First-principles data

DFT (r2SCAN) run on V_O–H complex near the a-Al2O3/a-SiO2 interface, depth in a-Al2O3 = 0.6 Å, relative to interface 1 (remark: one site in one model; one charge is only metastable; the passivant doesn't stay bonded at the defect; includes a wider rearrangement of the stack; its depth differs with its charge; the same calculation in HSE06 missed its lab check) finished: +2/+1 CTL referenced to the VBM of amorphous Al2O3 = -2.11 eV